Simulation summary

compound	theory	remark	E(substitutional Re) − E(most stable Re state there) [eV]	ΔE(Re_Ru–V_Ru) vs. the lowest-energy Re configuration there [eV]
Re diffusion along the [1-210] symmetric tilt boundary with a (10-11) boundary plane in hcp Ru	DFT (PBEsol)	the same calculation in r2SCAN missed its lab check	0.00	2.17